Simulation summary

formula & theory & remark & ΔE_seg (reference: same defect in bulk RuAl, negative = segregation favored) [eV] \\
\hline
diffusion of the interstitial H along the Σ5 (310)[001] symmetric tilt grain boundary in CsCl-type RuAl & r2SCAN meta-GGA & not checked against measurements & -0.45 \\